First-principles data

Crystal, System, Theory, Remark, ΔrE for separately adsorbed species [eV]
reaction Mo(cyclo[CCHCHCHCHCH])* → Mo* + cyclo[CCHCHCHCHCH]* on Mo(321) precovered with 7.2 C per nm², 1.11 nm² cell, rev-vdW-DF2, "this method puts whole depositions too far uphill; the surface itself rearranges; the layer rearranges into a higher form than its reference, and a lower one may exist", -0.17